absorbed moisture (a single H2O, molecular or as two -OH groups) in InGaZnO<sub>4</sub> quenched to the amorphous state at 3 K/ps, at a site beside a void where it rests at charge 0 as two hydroxyls, with O bonded to Ga at 1.90 Å, In at 2.29 Å, and O bonded to Ga at 1.99 Å, Ga at 2.05 Å, Zn at 2.21 Å | r2SCAN meta-GGA (remark: a learned potential made the glass; not checked against measurements, and a related check on crystals missed; one site in one model) | energy of the hydroxyl pair with respect to the undissociated molecule: -0.51 eV